Hf2Ti2N3 (Imm2); r2SCAN; electron-phonon coupling constant λ 0.516; electrons' mean free path at 300 K 4.701 nm
TaWMo2C4 (Pmm2); r2SCAN; electron-phonon coupling constant λ 0.340; electrons' mean free path at 300 K 7.843 nm
Ca1 In3 (Pm-3m); r2SCAN; electron-phonon coupling constant λ 0.535; electrons' mean free path at 300 K 9.273 nm
Al5 Co2 (C2/m); PBEsol; electron-phonon coupling constant λ 0.287; electrons' mean free path at 300 K 7.573 nm
ordered Ba0.75Sr0.25 (Fm-3m); r2SCAN; electron-phonon coupling constant λ 0.301; electrons' mean free path at 300 K 7.148 nm
Hf1 Rh1 Si2 (Pmn2_1); r2SCAN; electron-phonon coupling constant λ 0.788; electrons' mean free path at 300 K 3.037 nm
Al1 Ir1 Nb6 (Pm-3); r2SCAN; electron-phonon coupling constant λ 0.645; electrons' mean free path at 300 K 2.564 nm
Nb2 Si6 Ti1 (C222); r2SCAN; electron-phonon coupling constant λ 0.253; electrons' mean free path at 300 K 16.01 nm
Co1 Si1 Sn1 (F-43m); r2SCAN (remark: doubtful: two programs disagree under PBEsol); electron-phonon coupling constant λ 0.440
Ir2 Nb1 W1 (Pmmm); r2SCAN; electron-phonon coupling constant λ 0.565; electrons' mean free path at 300 K 7.826 nm
Mo2 Nb1 Ru1 (Imm2); r2SCAN; electron-phonon coupling constant λ 0.972; electrons' mean free path at 300 K 3.272 nm
Hf2RuPd (Fm-3m); r2SCAN (remark: doubtful: two programs disagree under PBEsol); electron-phonon coupling constant λ 0.674
AlB2-type TiB2 (P6/mmm); r2SCAN; electron-phonon coupling constant λ 0.119; electrons' mean free path at 300 K 37.12 nm
CaScGe2 (Amm2), on the lattice of YScGe2; PBEsol; electron-phonon coupling constant λ 0.385; electrons' mean free path at 300 K 5.282 nm
Ba1 Cu1 Sn1 (Imm2); r2SCAN (remark: doubtful); electron-phonon coupling constant λ 0.281; electrons' mean free path at 300 K 13.58 nm
Pt1 Si2 (Cmce), at the lattice parameters of NiSi2; r2SCAN; electron-phonon coupling constant λ 0.383; electrons' mean free path at 300 K 10.37 nm
A15 Zr3Au; PBEsol; electron-phonon coupling constant λ 0.679; electrons' mean free path at 300 K 3.067 nm
Ge1 Si3 Ta1 W1 (Cm); r2SCAN; electron-phonon coupling constant λ 0.238; electrons' mean free path at 300 K 13.50 nm
Sc3ZrN4 (Cmmm); r2SCAN; electron-phonon coupling constant λ 0.284; electrons' mean free path at 300 K 15.90 nm
Al5 Cu1 Ti2 (Cmmm); r2SCAN; electron-phonon coupling constant λ 0.167; electrons' mean free path at 300 K 17.55 nm
LaYRuPd (F-43m); r2SCAN (remark: doubtful); electron-phonon coupling constant λ 0.315
HfB (Cmcm); PBEsol; electron-phonon coupling constant λ 0.363; electrons' mean free path at 300 K 5.978 nm
In1 Li1 Sn1 (F-43m); PBEsol; electron-phonon coupling constant λ 0.898; electrons' mean free path at 300 K 5.744 nm
Al1 Nb6 V1 (Cmmm); r2SCAN; electron-phonon coupling constant λ 0.960; electrons' mean free path at 300 K 1.861 nm